First-principles data

## MgHfZn (P4/nmm, tetragonal)
MACE-MPA-0 (machine-learned potential) results
remark: doubtful: it relaxed to a cell whose proportions differ from the given one's by over 8%; without LO-TO splitting
highest phonon wavenumber at q = 0 (without LO–TO splitting): 218 cm^-1

## Pb6SSeTe4 (P3m1, trigonal)
HLE17 results
calculated smallest direct gap: 1.332 eV

## Al2In2N2PAs (Pmm2, orthorhombic), -1% biaxial strain in the (100) plane
GGA-PBEsol results
lowest q = 0 optical phonon frequency ν_opt (minus sign if imaginary): 86.28 cm^-1

## Cs2Na3H5 (C2/m)
r2SCAN+SOC results
volume per atom: 20.6 Å³ per atom

## γ-Mg2GeO4, +2.4% uniaxial strain along [001]
r2SCAN-L results
calculated smallest direct gap: 3.483 eV
measured: Mg2GeO4 (spinel, Fd-3m): optical gap = 5.1 eV (film, spectroscopic ellipsometry)

## In4GeS3 (I4/mmm, tetragonal), +1% uniaxial strain along [100]
HSE results
volume per atom: 22.2 Å³ per atom

## ZrAg2In (F-43m)
PET-OMAD-S (machine-learned potential) results
lowest q = 0 optical phonon frequency ν_opt (minus sign if imaginary): 108.1 cm^-1

## IrNi2Ag (R-3m, rhombohedral)
PBEsol+SOC results
N(E) within ~0.2 eV of EF: 1.244 states/eV per atom